r²SCAN+rVV10 gives C18H12N4 (P-1, No. 2) a mean Bader atomic volume of carbon of 10.3 Å^3, a mean Bader atomic volume of hydrogen of 6.9 Å^3 and a mean Bader atomic volume of nitrogen of 19.2 Å^3. r²SCAN gives Na2CeCdO4 (P2/m) a mean Bader atomic volume of sodium of 8.4 Å^3, a mean Bader atomic volume of cerium of 15.6 Å^3, a mean Bader atomic volume of cadmium of 15.0 Å^3 and a mean Bader atomic volume of oxygen of 15.8 Å^3.